DFT results

## Zn3STe2 (Imm2)
BEEF-vdW results
arithmetic mean of the Voigt and Reuss shear moduli: 23.77 GPa
Hill-averaged Young's modulus: 61.01 GPa
polycrystalline Poisson's ratio ν (Hill average): 0.283
polycrystalline longitudinal elastic wave velocity v_l: 3.958 km/s
transverse elastic wave velocity in the polycrystal: 2.176 km/s

## Al2CaZn (R-3m)
PET-OMAD-S (machine-learned potential) results
arithmetic mean of the Voigt and Reuss shear moduli: 29.14 GPa
Hill-averaged Young's modulus: 72.03 GPa
c11: 108.8 GPa
c12: 28.08 GPa
c13: 27.48 GPa
c33: 51.45 GPa

## Nb4Rh (R-3m)
MACE-MPA-0 (machine-learned potential) results
arithmetic mean of the Voigt and Reuss shear moduli: 64.90 GPa
Hill-averaged Young's modulus: 178.1 GPa
c11: 311.4 GPa
c12: 194.1 GPa
c13: 190.9 GPa
c33: 310.2 GPa

## WCu4 (I4/mmm)
PET-MAD-S 1.6 (machine-learned potential) results
arithmetic mean of the Voigt and Reuss shear moduli: 63.57 GPa
Hill-averaged Young's modulus: 169.4 GPa
c11: 273.6 GPa
c12: 103.7 GPa
c13: 151.3 GPa
c33: 175.8 GPa